Computed values

Task: estimate the r2SCAN+rVV10 result for glassy Ge44Sb17Se39 (at.%) (remark: a learned potential made the glass; this method failed its lab check; its conductivities tend to be low).
Answer: Allen-Feldman thermal conductivity at 100 K 0.176 W/m·K, Allen-Feldman thermal conductivity at 150 K 0.188 W/m·K, Allen-Feldman thermal conductivity at 200 K 0.193 W/m·K, Allen-Feldman thermal conductivity at 250 K 0.195 W/m·K, Allen-Feldman thermal conductivity at 400 K 0.198 W/m·K and Allen-Feldman thermal conductivity at 500 K 0.198 W/m·K

Q: What does r2SCAN+rVV10 give for glassy (Ta2O5)0.587(ZrO2)0.413 (remark: a learned potential made the glass; this method failed its lab check; its conductivities tend to be low)?
A: The Allen-Feldman thermal conductivity at 100 K is 0.389 W/m·K, the Allen-Feldman thermal conductivity at 150 K is 0.530 W/m·K, the Allen-Feldman thermal conductivity at 200 K is 0.633 W/m·K, the Allen-Feldman thermal conductivity at 250 K is 0.709 W/m·K, the Allen-Feldman thermal conductivity at 400 K is 0.839 W/m·K and the Allen-Feldman thermal conductivity at 500 K is 0.881 W/m·K.